DFT results

dhcp Pd (P6_3/mmc) was studied in DFT (PBEsol), where its lowest optical-branch frequency at the BZ center (negative for an imaginary mode) equals 56.62 cm-1.

Within r2SCAN meta-GGA, CaNi3ZnAl (P2/m) (-1% uniaxial strain along [100]) is found to have a lowest optical-branch frequency at the BZ center (negative for an imaginary mode) of 123.6 cm-1.

triclinic Ti2S4Br3Cl (P1) (fixed Hf2S4Br3Cl cell) was studied in rVV10, where its lowest optical-branch frequency at the BZ center (negative for an imaginary mode) equals 68.06 cm-1.

Within PET-OMAD-S (machine-learned potential), tetragonal Y2PdRh (P4/mmm) is found to have a lowest optical-branch frequency at the BZ center (negative for an imaginary mode) of 86.77 cm-1.

Within PET-OMat-S (machine-learned potential), α-FeSi2 is found to have a lowest optical-branch frequency at the BZ center (negative for an imaginary mode) of 214.6 cm-1.

Within r2SCAN+D3(BJ), trigonal Sb4Se4BrCl3 (P3m1) (-1.2% uniaxial deformation along [1-100]) is found to have a lowest optical-branch frequency at the BZ center (negative for an imaginary mode) of 35.32 cm-1.

Within DFT (PBEsol), Tl2CdGeS4 (I-42m) is found to have a lowest optical-branch frequency at the BZ center (negative for an imaginary mode) of 22.21 cm-1.

Within r2SCAN meta-GGA, tetragonal MgYZn2Pb (I-4m2) is found to have a lowest optical-branch frequency at the BZ center (negative for an imaginary mode) of 67.08 cm-1.